{"formula": "IrAl3", "sg": "P42/mnm", "xc": "r2SCAN+D3(BJ)", "near-Fermi-level density of states (DOS, window half-width ≈ 0.4 eV) [states/eV per atom]": 0.125}
{"formula": "KRbAg2O4", "sg": "Amm2", "xc": "MACE-MPA-0 (machine-learned potential)", "transverse wave speed cT in a polycrystalline solid [km s⁻¹]": 1.904, "θD from the mean sound velocity [K]": 228.7}
{"formula": "face-centered cubic Zr", "case": "substitutional Ti atom, 1/27 substitution", "xc": "r²SCAN", "near-Fermi-level density of states (DOS, window half-width ≈ 0.4 eV) [states/eV per atom]": 1.407}
{"formula": "NbRuIr2", "sg": "P4/mmm", "case": "neutral vacant Ir site, calculated in a cell of 32 atoms", "xc": "PBEsol", "near-Fermi-level density of states (DOS, window half-width ≈ 0.4 eV) [states/eV per atom]": 0.750}